DFT results

1. ytterbium oxyselenide (P3̄m1), at p = 3 GPa: DFT (r2SCAN) incompressibility 145 GPa
2. Ag4InBi (F-43m): TM atomic volume 20.2 Å³ per atom
3. SiC (Imm2): hybrid DFT (HSE06) calculated electronic band gap 0.00 eV [experimental value: SiC (6H, P63mc): band gap = 3.02 eV]
4. Ta₂WMoCo₈ intermetallic (P3m1): EAM (force field) (remark: without LO-TO splitting) ω_max(Γ) 411 cm-1
5. ZrAl3-type InPd₃ (I4/mmm), uniaxial strain ∥ [001]: +0.5%: WC (remark: doubtful: the average over energy may be far from the value at the Fermi level itself, and can even change the other way) density of states within about 0.2 eV of the Fermi energy 0.443 states/eV per atom
6. MgSc2Se4 (P-42m): PET-OMat-S (machine-learned potential) (remark: without LO-TO splitting) ω_max(Γ) 286 cm-1
7. HfPdPb intermetallic (F4̄3m): hybrid DFT (HSE06) theoretical density 12.47 g/cm^3, mean nearest-neighbour (NN) spacing 2.771 Å, cell length a 6.400 Å, average Hf-site bond length (4 nearest neighbors) 2.771 Å
8. WPtS3Se (Pm): DFT (r2SCAN) density of states within about 0.2 eV of the Fermi energy 0.372 states/eV per atom
9. rhombohedral lanthanum aluminate: LAK (remark: doubtful) directional harmonic mean hole mass ⟨1/m_h*⟩⁻¹ 1.647 mₑ
10. BaCaHf2O6 (Fm-3m): DFT-LDA electron effective mass m* 0.47 mₑ
11. zirconium hafnium aluminum nitride (Zr₄HfAlN₆) (C2/m), biaxially strained by +1% in the (001) plane: hybrid DFT (HSE06) atomic volume 12.9 Å³ per atom
12. vacancy-ordered double perovskite cesium hexachloroplatinate, uniaxially strained by +1.6% along [110], zero transverse strain: vdW-DF3-opt1 strain energy 0.396 meV per atom, uniaxial stress σ (positive in tension) 0.446 GPa
13. TiLa₂N₂S₂ (I4/mmm): DFT (PBEsol) (remark: doubtful: the gap is so narrow that the bands may be inverted) directional harmonic mean hole mass ⟨1/m_h*⟩⁻¹ 0.220 mₑ
14. Mn₅Fe intermetallic (Amm2): SevenNet-0 (machine-learned potential) atomic volume 10.8 Å³ per atom
15. LuCd₂SbO₆ (C2/m): AM05 electron effective mass m* 0.22 mₑ
16. calcium bismuth oxide (Ca₇Bi₃O₂) (I4/mmm), biaxially strained by +2.4% in the (001) plane: DFT (r2SCAN) (remark: doubtful) strain energy 5.770 meV per atom
17. Li2MgGeTe4 (I-4): WC atomic volume 31.4 Å³ per atom
18. Ta₃Ni₄ intermetallic (I4/mmm): DFT (PBEsol) ΔE_f -0.29 eV atom⁻¹
19. barium orthovanadate (R3̄m), biaxially strained by +2% in the (0001) plane: GW (G0W0 from r2SCAN) calculated electronic band gap 6.22 eV [experimental value: unstrained Ba3V2O8 (rhombohedral, R-3m): optical gap = 4.0 eV (fundamental absorption boundary, optical absorption)]
20. V₆C₃N (R3): DFT (r2SCAN) atomic volume 10.1 Å³ per atom
21. AgGdOSe (P4/nmm): SevenNet-l3i5 (machine-learned potential) incompressibility 70 GPa
22. zirconium iron boride (ZrFe₅B₂) (Immm), ISPIN = 1: TM (remark: doubtful: it includes the strain energy of another functional's geometry) energy difference E − E(FM start) 320.3 meV per Fe atom
23. C4H5BrClN3 (P-1), +3% biaxial strain in the (001) plane: PET-OMAD-S+D3(BJ) (machine-learned potential) strain energy 2.094 meV per atom, direction-averaged in-plane stress σ_ip (positive for tension) 0.818 GPa
24. Zr₅Ir₄Co intermetallic (P4/mmm): SevenNet-l3i5 (machine-learned potential) C44 27.31 GPa, Hill-averaged Poisson ratio 0.445